DFT results

With r²SCAN, we obtain for the (100) surface of CeSiO4 (I41/amd) (10.5 Å film) a surface energy of 0.78 J/m².
Calculations on Cd4ZnS4Se(010) (Imm2) (8.1 Å thick) with r2SCAN+D3(BJ) yield a surface energy of 0.56 J/m².
With LDA, we obtain for RbKCdO2(110) (I4mm) (11.3 Å thick) (remark: doubtful: it includes the strain energy of another functional's geometry) a surface energy of 0.33 J/m².
With r²SCAN, we obtain for MgSnBi2(110) (I-42d) (9.5 Å thick) a surface energy of 0.40 J/m².
Calculations on BaLaNO(11-20) (R3m) (9.4 Å thick) with HSE yield a surface energy of 0.94 J/m².
Calculations on FePt2Ni(100) (I-4m2) (3.7 Å thick) with PET-OMat-S (machine-learned potential) yield a surface energy of 2.05 J/m².
Calculations on Pb4SnSSe4(100) (I4/m) (19.1 Å thick) with GGA-PBEsol yield a surface energy of 0.37 J/m².
Calculations on Nb8Fe(001) (Fmmm) (13.6 Å thick) with HSE (remark: doubtful: it includes the strain energy of another functional's geometry) yield a surface energy of 2.44 J/m².
Calculations on Pt2CuIn4(11-20) (R-3m) (6.4 Å thick) with r²SCAN yield a surface energy of 0.94 J/m².
With PBEsol+SOC, we obtain for NiAu3(110) (P4/mmm) (4.1 Å thick) a surface energy of 1.48 J/m².
Calculations on TiRh2Sn(100) (I4/mmm) (8.2 Å thick) with r2SCAN+SOC (remark: doubtful: it includes the strain energy of another functional's geometry) yield a surface energy of 1.98 J/m².
With HSE, we obtain for the (11-20) surface of Ca4Ag2InGa (R-3m) (13.0 Å film) (remark: doubtful: it includes the strain energy of another functional's geometry) a surface energy of 0.66 J/m².
With r²SCAN, we obtain for In2GaTe3(110) (I4/mmm) (12.1 Å thick) a surface energy of 0.17 J/m².
With HSE, we obtain for La4AgIn(110) (P4/mmm) (11.1 Å thick) (remark: doubtful: it includes the strain energy of another functional's geometry) a surface energy of 0.68 J/m².
Calculations on Mg3Y3AuCu2(10-10) (P-62m) (12.8 Å thick) with GGA-PBEsol yield a surface energy of 1.27 J/m².
Calculations on MoCo5(10-10) (P-62m) (15.1 Å thick) with r2SCAN+rVV10 (remark: doubtful) yield a surface energy of 3.00 J/m².
With PET-OMat-S (machine-learned potential), we obtain for Cs2Ni3Te4(110) (Fmmm) (5.7 Å thick) a surface energy of 0.44 J/m².
Calculations on VW2Si6(110) (I4/mmm) (9.0 Å thick) with GGA-PBEsol yield a surface energy of 2.50 J/m².
Calculations on K2SrZn2S4(010) (C2/m) (8.0 Å thick) with HSE yield a surface energy of 0.55 J/m².
Calculations on Cd2HgSe2Te(11-20) (P3m1) (6.6 Å thick) with GGA-PBEsol yield a surface energy of 0.28 J/m².
Calculations on CaLa2Ni4Ga2(110) (C2/m) (7.6 Å thick) with r²SCAN yield a surface energy of 1.25 J/m².
With LDA, we obtain for InGa2P2Sb(010) (Imm2) (8.2 Å thick) (remark: doubtful: it includes the strain energy of another functional's geometry) a surface energy of 0.73 J/m².
With GGA-PBEsol, we obtain for Y2Pt(001) (Pnma) (13.1 Å thick) a surface energy of 1.09 J/m².
With HSE, we obtain for Sc4InGeC2(11-20) (P-6m2) (4.9 Å thick) (remark: doubtful: it includes the strain energy of another functional's geometry) a surface energy of 1.58 J/m².
With r²SCAN, we obtain for the (110) surface of Ag5Cu (P4/mmm) (4.0 Å film) a surface energy of 1.09 J/m².
With GGA-PBEsol, we obtain for the (100) surface of YScInN3 (P4/nmm) (6.6 Å film) a surface energy of 1.98 J/m².
Calculations on the (0001) surface of ilmenite-type ZnSnO3 (R-3) (14.0 Å film) with MACE-MPA-0 (machine-learned potential) yield a surface energy of 0.47 J/m².
Calculations on FePdNi(100) (I4mm) (3.9 Å thick) with r²SCAN (remark: doubtful: it includes the strain energy of another functional's geometry) yield a surface energy of 2.06 J/m².
Calculations on Sn5SSe4(100) (C2/m) (12.1 Å thick) with r²SCAN (remark: doubtful: the cells may differ in a second way, such as a distortion that only some of them made, so their differences needn't come from the stated change) yield a surface energy of 0.11 J/m².
With r2SCAN+D3(BJ), we obtain for Sc6Sb3AsSe2(010) (C2/m) (11.8 Å thick) a surface energy of 1.19 J/m².
With HISS, we obtain for CaMg2Cu4(100) (I4/mcm) (7.7 Å thick) (remark: doubtful: it includes the strain energy of another functional's geometry) a surface energy of 0.95 J/m².
With HSE, we obtain for the (100) surface of InGa2Al3P6 (C2) (5.9 Å film) a surface energy of 0.95 J/m².